r2SCAN run on Cs3ReN3 [P21/c] finished: magnetic moment = 0.00 Bohr magnetons per atom
r²SCAN+U run on Zr2MoO6 [P-1] finished: density = 6.08 g/cm3, E_hull (compound itself excluded from the hull) = 74 meV per atom
HSE06 run on ordered AgAlTe0.5Se1.5 [C2] finished: theoretical band-gap energy = 2.18 eV
r2SCAN run on B20 CoSi finished: atomic volume = 10.5 Å^3/atom
r2SCAN run on Zr4AlSi [I422] finished: magnetic moment = 0.00 Bohr magnetons per atom
r2SCAN run on ordered In0.25Ga1.75Si2O7 [P1] finished: density = 4.34 g/cm3, E_hull (compound itself excluded from the hull) = 39 meV per atom, crystal binding energy relative to isolated atoms = 5.71 eV per atom
r2SCAN run on Li2ZnGeO4 [Pc] finished: K0 = 91 GPa
r2SCAN run on Pd9Si2 [Pnma] (remark: −1.65 eV on another face) finished: r²SCAN adsorption energy of CO = -1.911 eV
PBEsol run on V2InN [P63/mmc] finished: atomic volume = 12.8 Å^3/atom
r²SCAN+rVV10 run on orthorhombic GeS [Pnma], neutral Ge vacancy, Ge-rich finished: energy of formation = 1.52 eV
HSE06 run on Cs2SmF5 [Pnma] (remark: 4f levels left out) finished: theoretical minimum vertical gap between the valence and conduction bands = 8.64 eV
r²SCAN+rVV10 run on La4Bi3Br [I4/mmm] finished: magnetic moment = 0.00 Bohr magnetons per atom